Computed values

Q: What does HSE06+D3 give for YHBr₂ (P6₃/mmc) (-2.4% equibiaxial strain in (0001))?
A: The volume is 22 Å³ per atom.

Task: estimate the r2SCAN+D3(BJ) result for Hf₂PTe₂ (R3̄m) (with the lattice vectors of Hf₂PSe₂).
Answer: lowest zone-centre optic mode frequency (negative when imaginary) 82.25 cm^-1

Q: What does PET-OMat-S+D3(BJ) (machine-learned potential) give for CsRbNa2Se2 (P4mm) (remark: without LO-TO splitting)?
A: The highest optical phonon frequency at Γ is 197 cm^-1.

Q: What does DD-RSH-CAM give for Mg2SnGeN4 (Pmn21) (-1.5% uniaxial strain along [100], other dimensions held)?
A: The calculated band gap is 3.4 eV.

Q: What does r2SCAN+SOC give for YCu₄Zn₂ (I4/mmm) (+2.25% equibiaxial strain in (001))?
A: The volume is 15 Å³ per atom.

Task: estimate the LDA+SOC result for K₂AgIrH₆ (P3̄m1).
Answer: hole effective mass mh* harmonically averaged over directions 1.511 m0, Hill shear modulus 12.76 GPa, isotropic Young's modulus in the Voigt–Reuss–Hill (VRH) scheme 33.12 GPa, elastic constant C11 40.25 GPa and elastic constant C12 14.09 GPa

Task: estimate the DFT-PBEsol result for Sn₃Sb₂ (P3̄m1).
Answer: ΔHf 0.1 eV atom⁻¹

Q: What does DFT-PBEsol give for Ta₈NiSi₃ (P422)?
A: The ΔHf is -0.5 eV atom⁻¹.

Q: What does DFT (LDA) give for Bi₃O₄Br (P4/mmm)?
A: The elastic constant C33 is 84.68 GPa, the elastic constant C44 is 28.70 GPa, the Poisson's ratio (Hill) is 0.282, the polycrystalline longitudinal elastic wave velocity vl is 3.701 km s⁻¹, the isotropic aggregate VS is 2.039 km s⁻¹ and the θD from the mean sound velocity is 262.2 K.

Task: estimate the N12-SX result for RbK₃Na₂As₂ (P3m1).
Answer: volume 33 Å³ per atom

Task: estimate the DFT-r2SCAN result for Nb4Co (I4/m) (on the lattice of Nb4Rh).
Answer: lowest zone-centre optic mode frequency (negative when imaginary) 113.4 cm^-1

Q: What does DFT-r2SCAN give for Zr₄CdGa (I422) (+2% uniaxial strain parallel to [110])?
A: The lowest zone-centre optic mode frequency (negative when imaginary) is 92.10 cm^-1.

Q: What does HISS+SOC give for LaScAu2O6 (P2/m)?
A: The calculated lowest direct band-gap energy E_dir is 2.015 eV.

Task: estimate the PET-OMat-S (machine-learned potential) result for KAgO₂ (C2/c) (+1.5% equibiaxial strain in (001)).
Answer: volume 21 Å³ per atom

Task: estimate the PBEsol+DMFT result for Sr2NbO4 (I4/mmm).
Answer: maximum dynamically screened moment of a d shell in the paramagnetic state 0.372 μB, maximum equal-time d-shell moment 1.494 μB and quasiparticle mass enhancement 1/Z 1.410

Q: What does DFT-HSE06 give for K₂SrMg₂S₄ (C2/m)?
A: The calculated band gap is 3.5 eV.